DFT results

Calculations on interstitial H (charge 0; as H on metal; nearest metals Zn at 1.6 Å, In at 2.0 Å, Zn at 2.5 Å, Zn at 2.7 Å and Ga at 3.0 Å) in amorphous InGaZnO4 (a-InGaZnO4) with DFT-r2SCAN (remark: not checked against measurements; a learned potential made the glass; the structure isn't a minimum in HSE06; this form is never the stable one in HSE06) yield a standard deviation of the whole ESR pattern from In, Ga and H hyperfine splittings of 24.7 mT, a standard deviation of the whole ESR pattern from In, Ga and H hyperfine splittings (without the nucleus that adds most) of 10.5 mT and a participation ratio of the spin (as a share of a cell of about 170 atoms) of 0.077.